First-principles data

We ran r²SCAN + harmonic transition-state theory on a •N=Si2 center near the Si₃N₄ interface with polar Al₀.₂₅Ga₀.₇₅N surfaces (2.4 Å into the amorphous Si3N4 from interface 2, the N face, (000-1), of Al0.25Ga0.75N against Si3N4, total charge 0, reaction: N-H + H′2 → N-H′ + HH′) (remark: one path at one site in one model; an end point may not be fully relaxed; more than one step, with one saddle converged; only H's modes are counted; no tunnelling; not checked against measurements) and found that its kinetic isotope effect on the forward rate, hydrogen over deuterium (at 125 °C) is 2.1 and its kinetic isotope effect on the forward rate, hydrogen over deuterium (at 400 °C) is 2.0. When a threefold-coordinated Si atom (O_3≡Si•) near the interface of SiO₂ on polar 4H-SiC faces (4.6 Å into the amorphous SiO2 from interface 1, the Si face, (0001), of 4H-SiC against SiO2, total charge 0, reaction: Si-H + H2S → Si-SH + H2) is calculated with r²SCAN + harmonic transition-state theory (remark: one path at one site in one model; an end point may not be fully relaxed; only H's modes are counted; no tunnelling; not checked against measurements), the kinetic isotope effect on the forward rate, hydrogen over deuterium (at 125 °C) is 2.8 and the kinetic isotope effect on the forward rate, hydrogen over deuterium (at 400 °C) is 2.0. We ran r²SCAN + harmonic transition-state theory on nitrogen vacancy near the SiO₂/GaN(11̄00) interface (6.2 Å into the GaN from interface 1, total charge +2, reaction: H in the N vacancy → the vacancy + H on a nearby anion) (remark: one path at one site in one model; a higher saddle may be missing; only H's modes are counted; no tunnelling; not checked against measurements) and found that its kinetic isotope effect on the forward rate, hydrogen over deuterium (at 125 °C) is 1.1, its kinetic isotope effect on the forward rate, hydrogen over deuterium (at 400 °C) is 1.3, its kinetic isotope effect on the reverse rate, hydrogen over deuterium (at 125 °C) is 4.0 and its kinetic isotope effect on the reverse rate, hydrogen over deuterium (at 400 °C) is 2.5. When a Ga dangling bond back-bonded to three N atoms near the interface of SiO₂ on the polar faces of Al₀.₂₅Ga₀.₇₅N (0.6 Å into the Al0.25Ga0.75N from interface 1, the metal face, (0001), of Al0.25Ga0.75N against SiO2, total charge 0, reaction: Ga• + H2O → Ga-OH + H) is calculated with r²SCAN + harmonic transition-state theory (remark: one path at one site in one model; the released atom ends up bonded, not free; more than one step, with one saddle converged; only H's modes are counted, with one too many at the saddle; no tunnelling; not checked against measurements), the kinetic isotope effect on the forward rate, hydrogen over deuterium (at 125 °C) is 3.1 and the kinetic isotope effect on the forward rate, hydrogen over deuterium (at 400 °C) is 1.6. When a single O vacancy near where HfO₂ meets the Ga-terminated (001) face of GaAs (0.1 Å into the GaAs from interface 1, the upper cation-terminated (001) face of GaAs against HfO2, total charge +1, reaction: H in the O vacancy → the vacancy + H on a nearby anion) is calculated with r²SCAN + harmonic transition-state theory (remark: one path at one site in one model; only H's modes are counted; no tunnelling; not checked against measurements), the kinetic isotope effect on the forward rate, hydrogen over deuterium (at 125 °C) is 1.8, the kinetic isotope effect on the forward rate, hydrogen over deuterium (at 400 °C) is 1.6, the kinetic isotope effect on the reverse rate, hydrogen over deuterium (at 125 °C) is 5.0 and the kinetic isotope effect on the reverse rate, hydrogen over deuterium (at 400 °C) is 2.7. When a dangling bond of Si3≡Si• type near the Si(001)/HfSiO₄ interface (0.6 Å into the Si from interface 1, the upper (001) face of Si against HfSiO4, total charge +1, reaction: Si-H + H in a bond of the channel → bare Si + H2) is calculated with r²SCAN + harmonic transition-state theory (remark: one path at one site in one model; the H2 is bound to the site; the reactants have a lower arrangement; only H's modes are counted; no tunnelling; the same calculation in HSE06 missed its lab check), the kinetic isotope effect on the forward rate, hydrogen over deuterium (at 125 °C) is 2.1 and the kinetic isotope effect on the forward rate, hydrogen over deuterium (at 400 °C) is 1.7. We ran r²SCAN + harmonic transition-state theory on nitrogen vacancy near the HfO₂/GaN(0001) interface (1.5 Å into the GaN from interface 1, the Ga face, (0001), of GaN against HfO2, total charge +2, reaction: H in the N vacancy → the vacancy + H on a nearby anion) (remark: one path at one site in one model; an end point may not be fully relaxed; the reactants have a lower arrangement; only H's modes are counted; no tunnelling; not checked against measurements) and found that its kinetic isotope effect on the forward rate, hydrogen over deuterium (at 125 °C) is 1.7 and its kinetic isotope effect on the forward rate, hydrogen over deuterium (at 400 °C) is 1.5. We ran r²SCAN + harmonic transition-state theory on a single O vacancy near where noncrystalline Al₂O₃ meets the (112̄0) face of ZnO (1.7 Å into the amorphous Al2O3 from interface 1, total charge +2, reaction: H in the O vacancy + H on a nearby anion → the vacancy + H2) (remark: one path at one site in one model; only H's modes are counted; no tunnelling; not checked against measurements) and found that its kinetic isotope effect on the forward rate, hydrogen over deuterium (at 125 °C) is 3.5, its kinetic isotope effect on the forward rate, hydrogen over deuterium (at 400 °C) is 2.3, its kinetic isotope effect on the reverse rate, hydrogen over deuterium (at 125 °C) is 2.6 and its kinetic isotope effect on the reverse rate, hydrogen over deuterium (at 400 °C) is 2.2. We ran r²SCAN + harmonic transition-state theory on a dangling bond of Si3≡Si• type near the Si(001)/HfO₂ interface (0.7 Å into the Si from interface 2, the lower (001) face of Si against HfO2, total charge 0, reaction: Si-H + NH3 → Si-NH2 + H2) (remark: one path at one site in one model; an end point may not be fully relaxed; more than one step, with one saddle converged; only H's modes are counted; no tunnelling; not checked against measurements) and found that its kinetic isotope effect on the forward rate, hydrogen over deuterium (at 125 °C) is 1.7 and its kinetic isotope effect on the forward rate, hydrogen over deuterium (at 400 °C) is 1.5.